* rhombohedral Bi2Te3, Co replacing Bi: r2SCAN+rVV10 with HSE06 band edges (remark: spin-orbit coupling matters here, and is left out; less sure for a partly filled d or f shell; this method missed its lab check) (0/-) defect level above the top of the valence band 0.21 eV, (0/-) defect level below the bottom of the conduction band 0.63 eV
* Si dangling bond (backed by three Si) with added SH near the interface of nitrided SiO2 on Si(001), 1.4 Å from interface 1 on the Si side: HISS (remark: one site in one model; shallow levels aren't counted; a lower structure may be missing; its depth differs with its charge) thermodynamically stable charge state across the entire band gap of Si 0.00 e
* CHC(C)CHCHC* → CHCCHCHC* + C* on Al-terminated Ni2Al3(10-11): rev-vdW-DF2 (remark: this method missed its lab check) forward activation barrier from the adsorbed reactant 1.04 eV
* aqueous conversion of [Sr(C3H2O4)(OH)(H2O)5]⁻ (square antiprismatic, singlet, ligand bound by 2 carboxyl O) to [Sr(C3H2O4)(OH)(H2O)4]⁻ (capped trigonal prismatic, singlet, ligand bound by 2 carboxyl O), balanced by liquid water; ligand, in any protonation state: malonate: ωB97M-V/SMD//B3LYP-D4 with 12 explicit outer waters and a learned potential's vibrations (remark: not checked against measurements; unsure by about 10 kJ/mol) standard Gibbs energy change (ΔG°, 25 °C) 23.0 kJ mol⁻¹
* NbC (Fm-3m), Ta diffusing by the vacancy mechanism, replacing niobium, with a niobium-site vacancy as its partner: RPBE on r2SCAN geometries (remark: the same calculation in r2SCAN missed its lab check; the ideal crystal is unstable in this method) diffusion activation energy at constant vacancy concentration 5.02 eV
* initially clean buckled-dimer Si(100)-p(2×2) with 13.5 F atoms added per nm², one impact of a neutral 25 eV Cl atom, normally incident, aim offset 0.1 Å from the highest Si atom, line passing F (0.8 Å above the top) at 1.30 Å and F (0.6 Å above the top) at 1.50 Å, slab 0 K, depth origin at the host's highest atom, increasing downward, negative above: r2SCAN molecular dynamics (remark: one trajectory, not a mean) distance from the impinging particle to its closest neighbor after 58 fs of simulation time 2.39 Å, distance from the impinging particle to its closest neighbor after 99.3 fs of simulation time 2.11 Å, distance from the impinging particle to its closest neighbor after 140.2 fs of simulation time 2.28 Å, distance from the impinging particle to its closest neighbor after 182 fs of simulation time 2.19 Å, distance from the impinging particle to its closest neighbor after 263.6 fs of simulation time 2.15 Å, distance from the impinging particle to its closest neighbor after 303.8 fs of simulation time 2.06 Å
* amorphous phase of In-Ga-Zn-O with 5:1:6 cation stoichiometry, O atom (bonded to 2 In and 1 Ga at 1.85 to 2.17 Å), undefected host, quenched structure no. 6: LAK on r2SCAN geometries (remark: such values missed their lab check; a learned potential made the glass) ¹⁷O quadrupolar coupling constant C_Q 2.99 MHz
* wurtzite GaN (P63mc), Mn on Ga's site next to interstitial F, charge +2, spin 1/2, about Cs symmetry, nucleus: Ga with 4 N at 1.93 to 2.04 Å, 3.24 Å from the atom with the most spin, mean of 2 alike: DD-PBE0 on HSE06 geometries (remark: may be spin-contaminated; the isotropic part lacks core polarization) ⁶⁹Ga isotropic hyperfine coupling 41.3 MHz, b(⁶⁹Ga) (axial hf term, A∥ = a + 2b) 1.80 MHz
* monoclinic HfO2, Sn replacing Hf neighboring Li in an interstitial position, charge 0, spin 1/2, about C1 symmetry, nucleus: O with 3 Hf at 2.15 to 2.23 Å and 1 Sn at 2.17 Å, 2.17 Å from the atom with the most spin: hybrid DFT (HSE06) (remark: this charge is never the stable one) ¹⁷O principal hyperfine coupling constant (smallest in magnitude) -48.2 MHz, ¹⁷O HFC principal value A_ii (second largest in magnitude) -48.5 MHz, largest-magnitude principal value of the ¹⁷O hyperfine tensor -79.9 MHz, A_iso^core(¹⁷O) 7.85 MHz
* ordered Mg0.125Zn0.875Se (F-43m), Ta in an interstitial position, chemically ordered alloy, elemental reservoirs (Δμ_i = 0 for all species): rev-vdW-DF2 with HSE06 band edges (remark: a lower state may be missing; not checked against measurements) defect formation enthalpy with the Fermi energy at midgap 3.74 eV, equilibrium charge state for a mid-gap Fermi level 2 e
* amorphous In-Zn oxide (In:Zn = 1:2), O atom (bonded to 1 In and 2 Zn; to 1 In and 3 Zn without the defect; 2.41 Å from the defect) at an O vacancy (charge +2; the missing O was bonded to 2 In and 1 Zn; nearest metals In at 2.1 Å, Zn at 2.2 Å, In at 2.3 Å, Zn at 2.6 Å and Zn at 3.2 Å): DFT (r2SCAN) (remark: not checked against measurements; a learned potential made the glass; without the cell's charged background, about 0.2 eV higher per unit of positive charge; with the core hole its sign may differ) O 1s XPS binding energy shift (initial-state approximation) referenced to the mean of all O sites in the defect-free film 0.28 eV, initial-state contribution to the O 1s binding energy shift, referenced to the same atom with no defect present 0.10 eV
* gas-phase dissociative ionization e⁻ + Co(CO)2(NO)(SMe2) → Co(CO)2(NO)⁺ + Me2S + 2 e⁻: r2SCAN-D4//ωB97X-D3(BJ) (remark: not checked against measurements) thermodynamic threshold energy at 0 K 9.49 eV